With r2SCAN meta-GGA, we obtain for cesium gold silicide (CsAu3Si) in C2/m, monoclinic a color coordinate L* of 68, an a* value of -1, a color parameter b* of -2 and a chroma C* of 2. With r2SCAN meta-GGA, we obtain for Hf8CoAu2 intermetallic in C2/m, monoclinic a DOS at E_F with SOC of 0.56 per eV per atom. With r2SCAN meta-GGA, we obtain for Ca4Pd3Au intermetallic in Pmm2, orthorhombic a volume-normalized absorption cross section of a small nanosphere in water (400–700 nm) of 28 μm²/μm³ and a volume-normalized absorption cross section of a small nanosphere in water (700–1350 nm) of 6.3 μm²/μm³. With r2SCAN meta-GGA, we obtain for Ca5B3N6 in Im-3m, cubic a density of electronic states at ε_F of 0.38 per eV per atom. With r2SCAN meta-GGA, we obtain for BaLaZnRuO6 in P1, triclinic an elastic constant C11 of 228 GPa, an elastic constant C12 of 116 GPa, an elastic constant C13 of 101 GPa, an elastic constant C22 of 248 GPa, an elastic constant C23 of 108 GPa and an elastic constant C33 of 240 GPa. Calculations on potassium mercury protactinium selenide (K3Hg2PaSe6) in C2/m, monoclinic with r²SCAN+rVV10 yield a number of 3p electrons per potassium atom in filled states of 6.0, a centre of gravity of the occupied K 3p states with respect to the top of the valence band of -13.39 eV, a number of 5d electrons per mercury atom in filled states of 9.9, a centre of gravity of the occupied Hg 5d states with respect to the top of the valence band of -6.24 eV, a number of 6d electrons per protactinium atom in filled states of 2.8 and a number of 5f electrons per protactinium atom in filled states of 1.7. With HSE06 hybrid DFT, we obtain for YTaCo2Sb2 in Pmn21 a theoretical min. direct gap of 1.40 eV, a theoretical energy gap including spin-orbit interaction of 1.34 eV and a theoretical smallest direct gap including spin–orbit coupling (SOC) of 1.40 eV. With r2SCAN meta-GGA, we obtain for Sr3Cu3Zn8 intermetallic in Immm, orthorhombic a number of 3d electrons per copper atom in filled states of 9.8, an occupied Cu 3d band center relative to the Fermi level of -3.04 eV, a number of 3d electrons per zinc atom in filled states of 10 and an occupied Zn 3d band center relative to the Fermi level of -7.42 eV.